Simulation summary

[r2SCAN] Hf3Sb2O9 [C2]: modulus of elasticity in shear = 77 GPa, modulus of elasticity in tension = 196 GPa
[r2SCAN] TeO2 [Fm-3m]: modulus of elasticity in shear = 75 GPa, modulus of elasticity in tension = 197 GPa; vs measured: TeO2 (P41212): Young's modulus 45 GPa; TeO2 (paratellurite, P41212): shear modulus 20.4 GPa (298 K, isotropic average)
[r2SCAN] CoCuAl3 [P-3m1]: modulus of elasticity in shear = 93 GPa, modulus of elasticity in tension = 227 GPa
[r2SCAN] Mg₂InGa₄ [I4/mmm]: modulus of elasticity in shear = 28 GPa, modulus of elasticity in tension = 72 GPa
[r2SCAN] Be₃Hf₂O₇ [P-42₁m]: modulus of elasticity in shear = 118 GPa, modulus of elasticity in tension = 298 GPa
[r2SCAN+rVV10] Ca₂(O₂)Cl₂ [C2/m]: modulus of elasticity in shear = 15 GPa, modulus of elasticity in tension = 38 GPa
[r2SCAN+U] Cs₄KNiO₄ [P2₁/c]: modulus of elasticity in shear = 8 GPa, modulus of elasticity in tension = 21 GPa
[r2SCAN] CdInGeAsSeCl2 [P-3m1]: modulus of elasticity in shear = 11 GPa, modulus of elasticity in tension = 27 GPa
[r2SCAN+rVV10] CuGe₂AsTe [P2₁/c]: modulus of elasticity in shear = 13 GPa, modulus of elasticity in tension = 35 GPa
[r2SCAN+U] Cs₅NiO₂(O₂)₂ [P-1]: modulus of elasticity in shear = 10 GPa, modulus of elasticity in tension = 26 GPa
[r2SCAN+U] SrMn(CO3)2 [P-31c]: modulus of elasticity in shear = 29 GPa, modulus of elasticity in tension = 79 GPa
[r2SCAN+U] AgPb₂Ni₂V₃O₁₂ [I4₁/acd]: modulus of elasticity in shear = 46 GPa, modulus of elasticity in tension = 120 GPa
[PBEsol] NbGe [Pnma]: modulus of elasticity in shear = 46 GPa, modulus of elasticity in tension = 127 GPa
[PBEsol] LaIr2CdBi2 [P-4m2]: modulus of elasticity in shear = 26 GPa, modulus of elasticity in tension = 71 GPa
[r2SCAN] TiW₄Si₃ [I4/mcm]: modulus of elasticity in shear = 116 GPa, modulus of elasticity in tension = 302 GPa
[r2SCAN+rVV10] MgZnSi₂P₄ [P2₁]: modulus of elasticity in shear = 45 GPa, modulus of elasticity in tension = 116 GPa
[r2SCAN+rVV10] Sr₂YO₃ [Immm]: modulus of elasticity in shear = 74 GPa, modulus of elasticity in tension = 182 GPa
[r2SCAN] KUS3 [Pnma]: modulus of elasticity in shear = 14 GPa, modulus of elasticity in tension = 35 GPa
[LDA] BaPt₂B₂ [I4/mmm]: modulus of elasticity in shear = 61 GPa, modulus of elasticity in tension = 155 GPa
[r2SCAN+rVV10] Ga₈Bi₃Sb₅ [P1]: modulus of elasticity in shear = 31 GPa, modulus of elasticity in tension = 77 GPa
[r2SCAN+rVV10] AgTe [P-3m1]: modulus of elasticity in shear = 3 GPa, modulus of elasticity in tension = 9 GPa
[r2SCAN] YTaRu₄Sn₂ [P4/mmm]: modulus of elasticity in shear = 110 GPa, modulus of elasticity in tension = 278 GPa
[r2SCAN+U] MgMo₂O₄ [Fd-3m]: modulus of elasticity in shear = 43 GPa, modulus of elasticity in tension = 118 GPa
[r2SCAN+D4] TaGe₂P₄ [R3m]: modulus of elasticity in shear = 37 GPa, modulus of elasticity in tension = 88 GPa